Computed values

Formula; Symmetry; System; Functional; Harmonic mode frequency ω (64-site supercell, Brillouin zone sampled at one point) [1/cm]
diamond cubic elemental silicon; Fd-3m; Sn(Si)–N(Si) complex, charge 0, C3v symmetry, local vibrational mode: the only one, 2-fold degenerate; RPBE at r²SCAN's lattice; 508